According to r²SCAN, Ni1 Ta4 (space group #87) has a density of 15.60 g/cm³, a mean distance to the nearest neighbour of 2.750 Å, a lattice constant a of 7.096 Å, a lattice constant c of 3.309 Å and a mean distance from the Ni site to its 14 nearest neighbours of 2.966 Å.
According to r2SCAN+D3(BJ), S1 Se7 Ta2 Ti2 (space group #156) has a density of 6.697 g/cm³, a mean distance to the nearest neighbour of 2.546 Å, a lattice constant a of 3.493 Å, a lattice constant c of 24.46 Å and a mean distance from the Ti site to its 6 nearest neighbours of 2.537 Å.
At the r2SCAN+D3(BJ) level, Ti3SSe3Te2 (space group P3m1) shows a density of 5.327 g/cm³, a mean distance to the nearest neighbour of 2.564 Å, a lattice constant a of 3.581 Å, a lattice constant c of 18.74 Å and a mean distance from the Ti site to its 6 nearest neighbours of 2.600 Å.
According to r2SCAN+rVV10, Bi1 Sb1 W1 (space group #12) has a density of 11.18 g/cm³, a mean distance to the nearest neighbour of 2.884 Å, a lattice constant a of 4.587 Å, a lattice constant b of 4.587 Å, a lattice constant c of 14.71 Å and a β of the conventional cell of 98.93 °.
At the PBEsol level, Fe4 Re1 V1 (space group #216) (+1% biaxial strain in the (001) plane) shows a density of 11.16 g/cm³, a mean distance to the nearest neighbour of 2.411 Å, a shortest distance from Re to its first shell of neighbours of 2.672 Å, a longest distance from Re to its first shell of neighbours of 2.813 Å and a strain normal to the (001) plane of -0.879 %.
At the PBEsol level, Hg1 V1 (space group #166) (remark: not the ground state) shows a density of 12.37 g/cm³, a mean distance to the nearest neighbour of 2.866 Å, a lattice constant a of 2.893 Å, a lattice constant c of 13.97 Å and a shortest distance from Hg to another atom of 2.866 Å.
At the PBEsol level, Fe1 Gd1 Ge2 (space group #63) shows a density of 8.441 g/cm³, a mean distance to the nearest neighbour of 2.487 Å, a lattice constant a of 4.126 Å, a lattice constant b of 16.52 Å, a lattice constant c of 4.138 Å and a mean distance from the Gd site to its 15 nearest neighbours of 3.166 Å.
At the r²SCAN level, N2 Sc1 Ti1 (space group #123) shows a density of 4.820 g/cm³, a mean distance to the nearest neighbour of 2.179 Å, a lattice constant a of 3.091 Å, a lattice constant c of 4.359 Å and a mean distance from the Ti site to its 6 nearest neighbours of 2.183 Å.
At the HSE06 level, Hg2 Mg5 Se7 (space group #160) shows a density of 4.692 g/cm³, a mean distance to the nearest neighbour of 2.589 Å, a lattice constant a of 4.261 Å, a lattice constant c of 72.64 Å and a mean distance from the Mg site to its 4 nearest neighbours of 2.585 Å.
At the r²SCAN level, Co1 S6 Ti3 (space group #146) (R3 order with 55% unlike pairs) shows a density of 3.719 g/cm³, a mean distance to the nearest neighbour of 2.426 Å, a lattice constant a of 5.973 Å and a lattice constant c of 34.23 Å.
According to r²SCAN, B3 In2 P2 Sb3 (space group #160) has a density of 5.348 g/cm³, a mean distance to the nearest neighbour of 2.265 Å, a lattice constant a of 3.574 Å, a lattice constant c of 58.04 Å and a mean distance from the B site to its 4 nearest neighbours of 2.198 Å.
According to PBEsol, FeNiPt2 (space group P-1) has a density of 15.89 g/cm³, a mean distance to the nearest neighbour of 2.577 Å, a lattice constant a of 4.613 Å, a lattice constant b of 5.258 Å, a lattice constant c of 5.275 Å and a mean distance from the Fe site to its 12 nearest neighbours of 2.644 Å. In the lab, FeNiPt2 (ferronickelplatinum, P4/mmm) shows a density of 15.39 g/cm³ (calculated from X-ray cell).
At the PBEsol level, Mg2 Se4 Si1 (space group #227) shows a density of 4.239 g/cm³, a mean distance to the nearest neighbour of 2.421 Å, a lattice constant a of 10.72 Å and a mean distance from the Mg site to its 6 nearest neighbours of 2.681 Å.
According to HSE06, La2 O6 Sn1 Sr1 (space group #148) has a density of 6.135 g/cm³, a mean distance to the nearest neighbour of 2.175 Å, a lattice constant a of 6.118 Å, a lattice constant c of 14.53 Å and a mean distance from the Sr site to its 6 nearest neighbours of 2.473 Å.
According to PBEsol, As1 H4 Rb1 (space group #5) has a density of 2.653 g/cm³, a mean distance to the nearest neighbour of 1.849 Å, a lattice constant a of 7.524 Å, a lattice constant b of 4.669 Å, a lattice constant c of 6.224 Å and a β of the conventional cell of 109.7 °.
According to r2SCAN+D3(BJ), ReWS2Se2 (space group Pm) has a density of 8.532 g/cm³, a mean distance to the nearest neighbour of 2.431 Å, a lattice constant a of 5.671 Å, a lattice constant b of 3.168 Å, a lattice constant c of 12.83 Å and a β of the conventional cell of 90.11 °.
According to PBEsol, TaPt3 (space group I4/mmm) has a density of 20.64 g/cm³, a mean distance to the nearest neighbour of 2.745 Å, a lattice constant a of 3.907 Å, a lattice constant c of 16.16 Å and a mean distance from the Pt site to its 12 nearest neighbours of 2.795 Å.
According to r²SCAN, BiTe (space group P63/mmc) has a density of 8.388 g/cm³, a mean distance to the nearest neighbour of 3.251 Å, a lattice constant a of 4.243 Å, a lattice constant c of 8.549 Å and a shortest distance from Bi to another atom of 3.251 Å. Experimentally, BiTe (tsumoite, P-3m1) has a density of 8.16 g/cm³ (natural mineral, directly measured).
According to r2SCAN+rVV10, Pt2ZrS3Te3 (space group P3m1) has a density of 7.423 g/cm³, a mean distance to the nearest neighbour of 2.592 Å, a lattice constant a of 3.793 Å, a lattice constant c of 17.24 Å and a mean distance from the Pt site to its 6 nearest neighbours of 2.553 Å.
According to r²SCAN, NbMo3 (space group Immm) has a density of 9.786 g/cm³, a mean distance to the nearest neighbour of 2.739 Å, a lattice constant a of 3.185 Å, a lattice constant b of 4.502 Å, a lattice constant c of 18.02 Å and a mean distance from the Nb site to its 8 nearest neighbours of 2.765 Å.
According to r²SCAN, Hf2 Nb1 Tl1 (space group #63) has a density of 13.05 g/cm³, a mean distance to the nearest neighbour of 2.911 Å, a lattice constant a of 6.595 Å, a lattice constant b of 10.13 Å, a lattice constant c of 4.985 Å and a mean distance from the Tl site to its 12 nearest neighbours of 3.123 Å.
At the r²SCAN level, Ag3 F7 Ge1 (space group #160) shows a density of 6.131 g/cm³, a mean distance to the nearest neighbour of 2.045 Å, a lattice constant a of 7.110 Å, a lattice constant c of 9.822 Å and a mean distance from the Ge site to its 7 nearest neighbours of 1.904 Å.
At the PBEsol level, Ir2 Ni1 Si2 (space group #164) shows a density of 12.45 g/cm³, a mean distance to the nearest neighbour of 2.380 Å, a lattice constant a of 3.924 Å, a lattice constant c of 4.994 Å and a mean distance from the Ni site to its 6 nearest neighbours of 2.443 Å.
According to r²SCAN, D022-TiNi3 has a density of 8.102 g/cm³, a mean distance to the nearest neighbour of 2.518 Å, a lattice constant a of 3.561 Å, a lattice constant c of 7.242 Å and a shortest distance from Ni to another atom of 2.518 Å.